NH/TiN(111) (1 ML, adsorbed at the next-layer N sites), MoO2Cl2 adsorbed, supercell area 0.93 nm², p_gas = 10 Pa; transition-state theory on rev-vdW-DF2//r2SCAN+rVV10 (remark: not checked against measurements; crowded by its periodic images; the adsorbed molecule is an ion); log10 of the equilibrium fractional coverage by the intact molecule at 250 °C, ignoring reactions: -4.1
a-MoO3 with 4.1 OH/nm² (Mo native oxide model), MoO2Cl2 adsorbed on a full inhibitor layer of aniline (bound by aniline + OH* → C6H6N* + H2O; 2.7 per nm²), supercell area 1.46 nm², p_gas = 10 Pa; transition-state theory on optB88-vdW//r2SCAN+rVV10 (remark: not checked against measurements; one patch of a glass that a learned potential made; with estimated vibrations); log10 of the equilibrium fractional coverage by the intact molecule at 400 °C, ignoring reactions: -7.3
a-Ta2O5 (4.7 OH/nm²), bis(ethylcyclopentadienyl)ruthenium adsorbed on a full inhibitor layer of acetylacetone (enol) (bound by Hacac + OH* → C5H7O2* + H2O; 3.1 per nm²), less one molecule per cell,, supercell area 1.27 nm², p_gas = 10 Pa; transition-state theory on r2SCAN+rVV10 (remark: not checked against measurements; one patch of a glass that a learned potential made; the slab has a lower form; with estimated vibrations); log10 of the equilibrium fractional coverage by the intact molecule at 250 °C, ignoring reactions: -4.4
a-Al2O3 (7.2 OH/nm²), bis(cyclopentadienyl)dihydridomolybdenum adsorbed on a full inhibitor layer of (dimethylamino)trimethylsilane (bound by SiMe3(NMe2) + H* → SiC3H9* + C2H7N; 2.7 per nm²), supercell area 1.11 nm², p_gas = 10 Pa; transition-state theory on ωB97M-V//r2SCAN+rVV10 (remark: not checked against measurements; one patch of a glass that a learned potential made; the slab has a lower form; with estimated vibrations); log10 of the equilibrium fractional coverage by the intact molecule at 250 °C, ignoring reactions: -6.6
a-SiO2 (4.1 OH/nm²), bis(ethylcyclopentadienyl)ruthenium adsorbed on a full inhibitor layer of butanoic acid (bound by nPrCOOH + OH* → C4H7O2* + H2O; 3.4 per nm²), supercell area 1.45 nm², p_gas = 10 Pa; transition-state theory on r2SCAN+rVV10 (remark: not checked against measurements; one patch of a glass that a learned potential made; the slab has a lower form; with estimated vibrations); log10 of the equilibrium fractional coverage by the intact molecule at 250 °C, ignoring reactions: -7.0
amorphous TiO2 with 4.1 OH nm⁻² after the reaction O-H* + MoO2Cl2 → O-MoO2Cl* + HCl, H2 adsorbed, supercell area 1.46 nm², p_gas = 10 Pa; transition-state theory on ωB97M-V//r2SCAN+rVV10 (remark: not checked against measurements; one patch of a glass that a learned potential made; the precursor's own reaction is doubtful); log10 of the equilibrium fractional coverage by the intact molecule at 250 °C, ignoring reactions: -7.1
bare W(110) slab, (tert-butylimido)tris(dimethylamido)tantalum adsorbed on a full inhibitor layer of (dimethylamino)trimethylsilane (bound by SiMe3(NMe2) → SiC5H14N* + ½ H2; 2.0 per nm²), supercell area 1.48 nm², p_gas = 10 Pa; transition-state theory on r2SCAN+rVV10 (remark: not checked against measurements; with estimated vibrations); log10 of the equilibrium fractional coverage by the intact molecule at 250 °C, ignoring reactions: -9.7
bare Mo(110), trimethoxy(phenyl)silane adsorbed, 1.12 nm² cell, gas at 10 Pa; transition-state theory on optB88-vdW//r2SCAN+rVV10 (remark: not checked against measurements; crowded by its periodic images); log10 of the equilibrium fractional coverage by the intact molecule at 250 °C, ignoring reactions: 0.0
bare Cu(111) slab, RuO4 adsorbed on a full inhibitor layer of butanoic acid (bound by nPrCOOH → C4H7O2* + ½ H2; 6.1 per nm²), supercell area 1.48 nm², p_gas = 10 Pa; transition-state theory on rev-vdW-DF2//r2SCAN+rVV10 (remark: not checked against measurements; it binds more strongly between the inhibitors; the adsorbed precursor is ionized, so this holds only at about one per cell; with estimated vibrations); log10 of the equilibrium fractional coverage by the intact molecule at 250 °C, ignoring reactions: -6.9
Cu2O(100) surface bearing 5.6 bridging OH groups per nm², representing the native oxide of copper, H2O adsorbed on a full inhibitor layer of aniline (bound by aniline + OH* → C6H6N* + H2O; 4.2 per nm²), supercell area 1.43 nm², p_gas = 10 Pa; transition-state theory on rev-vdW-DF2//r2SCAN+rVV10 (remark: r2SCAN+rVV10 missed its lab check on layers' densities and losses); log10 of the equilibrium fractional coverage by the intact molecule at 250 °C, ignoring reactions: -8.3
amorphous Si3N4, surface groups: 4.3 NH2/nm² + 4.3 NH/nm², MoO2Cl2 adsorbed on a full inhibitor layer of 1,2,4-triazole (bound by triazole + NH2* → C2H2N3* + NH3; 3.4 per nm²), supercell area 1.16 nm², p_gas = 10 Pa; transition-state theory on ωB97M-V//r2SCAN+rVV10 (remark: not checked against measurements; one patch of a glass that a learned potential made; the slab has a lower form; with estimated vibrations); log10 of the equilibrium fractional coverage by the intact molecule at 400 °C, ignoring reactions: -3.9
bare Ru(0001), tetrakis(tert-butoxo)hafnium adsorbed on a full inhibitor layer of acetic acid (bound by AcOH → C2H3O2* + ½ H2; 7.6 per nm²), 1.57 nm² cell, gas at 10 Pa; transition-state theory on optB88-vdW//r2SCAN+rVV10 (remark: not checked against measurements; with estimated vibrations); log10 of the equilibrium fractional coverage by the intact molecule at 250 °C, ignoring reactions: -8.1